Calculated properties

| Compound | Symmetry | Method | Drude plasma energy ħΩ_p [eV] | Root-mean-square Fermi velocity [×10⁵ m/s] | Interconnect figure of merit ρλ [×10⁻¹⁶ Ω m²] | ωp,min [eV] | Maximum plasma frequency [eV] | Resistivity scaling figure of merit ρλ for the best axis [×10⁻¹⁶ Ω m²] |
|---|---|---|---|---|---|---|---|---|
| rhombohedral Cr₂GaC (chromium gallium carbide) | R3̄m | DFT-r2SCAN | 2.39 | 2.44 | 24.2 | 1.47 | 2.74 | 19.4 |
| La2Ir4AlSi3 | P-4m2 | DFT-r2SCAN | 3.87 | 4.05 | 14.4 | 2.78 | 4.31 | 11.9 |